crystal, symmetry, case, functional, remark, result, observed
"NaCl(110)/Ta2O5(100) interface, fit 2", -, -, r²SCAN+rVV10 with HSE06 band edges, -, valence offset (film less substrate) 0.346 eV; conduction offset (film less substrate) 2.34 eV, -
BeAl2O4(100) deposited on LiI(100), -, -, r²SCAN+rVV10, -, work of separation 1.62 J/m²; shortest distance across 1.92 Å; interface dipole -0.697 eV, -
Ta2Si(101)/AgCuS(010), -, -, r²SCAN+rVV10 with HSE06 band edges, this method failed a lab check: a barrier's change between two metals on one substrate, electron barrier 0.710 eV; hole barrier 0.419 eV, -
ZrSe2 on PtTe2, -, -, r²SCAN+rVV10 with HSE06 band edges, "unreliable, as it has next to no gap", electron barrier from the lower sheet into the upper -0.739 eV, -
RbSmSe2(10-11)/BaCO3(001) interface, -, -, r²SCAN+rVV10 with HSE06 band edges, 4f levels left out, valence offset (film less substrate) 1.12 eV; conduction offset (film less substrate) -2.63 eV, -
Fm-3m Ag(100) on Fm-3m PbSe(100), -, -, r²SCAN+rVV10 with HSE06 band edges, this method failed a lab check: a barrier's change between two metals on one substrate, hole barrier 0.504 eV, -
Cu3SiTe4, I-42m, (001) surface, r²SCAN+rVV10, -, work function 5.1 eV, -
Mg(10-11)/BaAu2P4(011), -, -, r²SCAN+rVV10 with HSE06 band edges, this method failed a lab check: a barrier's change between two metals on one substrate, electron barrier 0.294 eV; hole barrier 0.473 eV, -
Ca3AsI3, "I4132, No. 214", -, r2SCAN meta-GGA, -, electronic permittivity by r2SCAN 4.64, -
ZrN(100) deposited on rhombohedral Ga2O3(01-12), -, -, r²SCAN+rVV10, -, shortest distance across 2.07 Å; interface dipole -1.45 eV, -
"I4/mmm In(001) on Pnma PdSi(101), fit 4", -, -, r²SCAN+rVV10, -, work of separation 1.83 J/m²; shortest distance across 2.72 Å; contact potential -0.706 eV, -
Fm-3m Co2FeSi(111) on Pnma Ni2Ge(100), -, -, r²SCAN+rVV10, -, work of separation 4.45 J/m²; shortest distance across 2.42 Å; contact potential -0.482 eV, -
Al(100)/monoclinic HfO2(111), -, -, r²SCAN+rVV10 with HSE06 band edges, this method failed a lab check: a barrier's change between two metals on one substrate, electron barrier 1.15 eV; hole barrier 4.51 eV, "Al on HfO2: Schottky barrier for electrons 2.5 eV (film, internal photoemission)"
Cm AlGa3N4(010) [wurtzite (11-20)] on P4mm BaTiO3(110), -, -, r²SCAN+rVV10 with HSE06 band edges, -, valence offset (film less substrate) 1.83 eV; conduction offset (film less substrate) 2.27 eV, -
Fm-3m HfO2(111) on Fd-3m Ge(111), -, -, r²SCAN+rVV10 with HSE06 band edges, -, valence offset (film less substrate) -3.44 eV; conduction offset (film less substrate) 1.32 eV, "the interface of Ge with HfO2: valence band offset 3 eV (Ge's edge is the higher, MOCVD film, internal photoemission), conduction band offset 2 eV (HfO2's edge is the higher, film, MOCVD oxide, internal photoemission)"
In0.875Al0.125As0.75P0.25/In0.5Al0.3125Ga0.1875As on In0.625Al0.375As(001), -, -, HSE06 + SOC, -, electron barrier from the first layer into the second 0.176 eV; hole barrier from the first layer into the second 0.0307 eV; calculated first layer's gap 0.828 eV; calculated second layer's gap 1.03 eV, -
"Au(111)/SrSb2O6(10-11), fit 4", -, -, r²SCAN+rVV10 with HSE06 band edges, this method failed a lab check: a barrier's change between two metals on one substrate, electron barrier 1.65 eV; hole barrier 3.21 eV, -
TiSi2(010) [Cmcm] deposited on SrPd2(100), -, -, r²SCAN+rVV10, -, work of separation 2.78 J/m²; shortest distance across 2.32 Å; contact potential 0.371 eV, -
R-3m RbHoO2(10-14) on I-42d CuGaS2(110), -, -, r²SCAN+rVV10, -, work of separation 0.750 J/m²; shortest distance across 1.83 Å; interface dipole -2.24 eV, -
NbP(001) deposited on InGaN2(010) [wurtzite (10-10)], -, -, r²SCAN+rVV10, -, shortest distance across 2.08 Å; interface dipole 0.165 eV, -
bilayer with LaOBr on top of In2Se3-tet, -, -, r²SCAN+rVV10 with HSE06 band edges, this method failed a lab check: barrier for holes, hole barrier from the lower sheet into the upper 2.42 eV, -
Zr(0001) deposited on Cu2ZnSnSe4(100), -, -, r²SCAN+rVV10, this method failed a lab check: work of separation, work of separation 2.95 J/m², -
Fm-3m Al(100) on P4/nmm BaHCl(001), -, -, r²SCAN+rVV10, this method failed a lab check: work of separation, work of separation 0.288 J/m², -
P63/mmc Pr(0001) on Fm-3m La(111), -, -, r²SCAN+rVV10, -, work of separation 1.97 J/m²; shortest distance across 3.68 Å; contact potential -0.0443 eV, -